DFT results

When TiNbSi₂As₂ (P4mm, #99) is calculated with HSE06, the calculated bandgap is 0.00 eV.
We ran HSE06+D3(BJ) on VTaCSe2 (P3m1) (+1.5% biaxial strain in the (11-20) plane) and found that its average DOS within approximately ±0.2 eV of the Fermi level is 0.164 states/eV per atom, its strain-induced change in total energy is 4.419 meV/atom and its average of the two in-plane principal stresses (tension taken as positive) is 3.025 GPa.
We ran SevenNet-l3i5 (machine-learned potential) on Gd₂AsO₂ (I4/mmm, #139) and found that its lowest optical phonon frequency at Γ (imaginary shown as negative) is 59.33 cm-1.
We ran SevenNet-l3i5+D3(BJ) (machine-learned potential) on ordered Ba₀.₂₅Ca₀.₇₅O (Cmmm, #65) and found that its average volume per atom is 15.8 A^3/atom.
When ordered Ge₀.₁₂₅Si₀.₈₇₅ (Amm2, #38) is calculated with HSE06, the calculated Eg (direct) is 1.205 eV.
When manganese ruthenium silicide (Mn₂RuSi) (F4̄3m, #216) is calculated with HISS, the average volume per atom is 13.6 A^3/atom.
When tantalum zirconium tungsten silicide (TaZrWSi₆) (Fmm2, #42) is calculated with HSE12s, the calculated bandgap is 0.00 eV.
When HfVSi₂O₇ (C2, #5) (P = 1.5 GPa) is calculated with SCAN, the magnetic moment is 0.27 μ_B/atom.
When Mo2SSe2Te (R3m) (-1.2% biaxial strain in the (0001) plane) is calculated with r²SCAN+D3(BJ)-ATM, the strain-induced change in total energy is 4.204 meV/atom and the average of the two in-plane principal stresses (tension taken as positive) is -2.711 GPa.
We ran r²SCAN on SnHg₂TeSSe (P2₁, #4) and found that its lowest optical phonon frequency at Γ (imaginary shown as negative) is 23.75 cm-1, its average high-frequency dielectric constant is 7.785 and its polarization-averaged long-wavelength refractive index is 2.790.
We ran LAK on the Mo-Al compound Mo₂Al₃ (P4/m, #83) and found that its average volume per atom is 15.5 A^3/atom.
When the V-Nb-Fe compound V₂NbFe (P4/mmm, #123) is calculated with r²SCAN (remark: doubtful), the average DOS within approximately ±0.2 eV of the Fermi level is 0.745 states/eV per atom, the ⟨vF⟩ is 3.886 10⁵ m/s, the spin polarization around the Fermi energy is -22.43 % and the highest spin moment of any atom is 2.477 Bohr magnetons.